According to rev-vdW-DF2//r2SCAN+rVV10, the etch step (*Si)GeCl3 + *Si-Cl → *Si-*Si + GeCl4(g), where the two that stay were already bonded before the step (GeCl4 leaving, with a neighbour's Cl; once the site has reacted with 2 Cl2; Ge in place of the reacting Si atom) on Si(100)-(2×1) slab fully Cl-capped at the dimers, one Cl per dimer atom (simulation cell with a 1.18 nm² cross-section parallel to the surface) (remark: r2SCAN+rVV10 missed its lab check on barriers; includes the strain of a crowded layer) has a reverse activation barrier relative to the adsorbed products of 0.45 eV.